Computed values

Calculations on hexagonal ZrCu2Zn3 (P63/mmc, hexagonal) with r2SCAN meta-GGA yield a resistivity times mean free path along worst axis of 21.7 ×10⁻¹⁶ Ω m².

Calculations on Ti2Ga3Al3 (Pmmm) with r2SCAN meta-GGA yield a resistivity times mean free path along worst axis of 11.2 ×10⁻¹⁶ Ω m².

Calculations on hexagonal CaFe6As4 (P-6m2, hexagonal) with r2SCAN meta-GGA yield a resistivity times mean free path along worst axis of 87.4 ×10⁻¹⁶ Ω m².

Calculations on LaScAg (P4/nmm) with r2SCAN meta-GGA yield a resistivity times mean free path along worst axis of 19.5 ×10⁻¹⁶ Ω m².

With r2SCAN meta-GGA, we obtain for tetragonal Mg4IrGa (I4/mcm, tetragonal) a resistivity times mean free path along worst axis of 15.4 ×10⁻¹⁶ Ω m².

With r2SCAN+rVV10, we obtain for rhombohedral MgInAs (R-3m, rhombohedral) a resistivity times mean free path along worst axis of 65.0 ×10⁻¹⁶ Ω m².

With r2SCAN meta-GGA, we obtain for tetragonal Ca3Hg2 (P4/mbm, tetragonal) a resistivity times mean free path along worst axis of 18.1 ×10⁻¹⁶ Ω m².

Calculations on tetragonal Sc4IrZn3 (P4/mmm, tetragonal) with r2SCAN meta-GGA yield a resistivity times mean free path along worst axis of 14.0 ×10⁻¹⁶ Ω m² and a spin polarisation of current of 11 %.

Calculations on tetragonal SrNiGaGe2 (I-4m2, tetragonal) with r2SCAN meta-GGA yield a resistivity times mean free path along worst axis of 30.8 ×10⁻¹⁶ Ω m².

Calculations on Gd2YMg3Rh2Pd (Amm2) with r2SCAN meta-GGA yield a resistivity times mean free path along worst axis of 28.9 ×10⁻¹⁶ Ω m².

With r2SCAN+U, we obtain for orthorhombic CuPd2PtO6 (Cmmm, orthorhombic) a resistivity times mean free path along worst axis of 240 ×10⁻¹⁶ Ω m² and a spin polarisation of current of -29 %.

Calculations on orthorhombic Ba2PtSn3 (Fmmm, orthorhombic) with r2SCAN meta-GGA yield a resistivity times mean free path along worst axis of 76.4 ×10⁻¹⁶ Ω m².